DFT results

At the DFT (r2SCAN) level, GaRuFe (P2<sub>1</sub>/m) shows a density of states within about 0.4 eV of the Fermi level of 0.748 states/eV per atom, a spin polarisation near the Fermi level of -6.52 % and a largest spin moment on one atom of 2.714 μB.

According to DFT (PBEsol), MnNi7 (R-3m) (on the lattice of MnPd7) has a density of states within about 0.4 eV of the Fermi level of 1.722 states/eV per atom, a spin polarisation near the Fermi level of -62.59 %, a shear modulus (Hill average) of 33.73 GPa, a Young's modulus (Hill average) of 68.16 GPa, an elastic constant C11 of 71.33 GPa and an elastic constant C12 of 1.12 GPa.

At the rVV10 level, VWS3Se (P3m1) shows a density of states within about 0.4 eV of the Fermi level of 0.276 states/eV per atom, a spin polarisation near the Fermi level of -36.47 % and a largest spin moment on one atom of 0.804 μB.

At the optB86b-vdW+SOC level, Cu10AlCo (P-62m) shows a density of states within about 0.4 eV of the Fermi level of 0.568 states/eV per atom, a largest spin moment on one atom of 1.222 μB and a largest orbital moment on one atom, in size of 0.237 μB.

At the DFT (PBEsol) level, Mg6Co4ZnCdSi4 (Cm) shows a density of states within about 0.4 eV of the Fermi level of 0.345 states/eV per atom.

At the DFT (PBEsol) level, Bi<sub>2</sub>GaBa<sub>7</sub>O<sub>2</sub> (I4/mmm) shows a density of states within about 0.4 eV of the Fermi level of 0.480 states/eV per atom.

At the hybrid DFT (HSE06) level, AlNi<sub>8</sub>Gd<sub>2</sub>Ge (Immm) shows a density of states within about 0.4 eV of the Fermi level of 0.394 states/eV per atom, a spin polarisation near the Fermi level of 6.54 % and a largest spin moment on one atom of 7.152 μB.

According to DFT (LDA), Al<sub>4</sub>Co<sub>5</sub>Ti<sub>3</sub> (Pmm2) (biaxial ε<sub>∥</sub> = +4.5%, (010) plane) has a density of states within about 0.4 eV of the Fermi level of 0.751 states/eV per atom and a largest spin moment on one atom of 0.003 μB.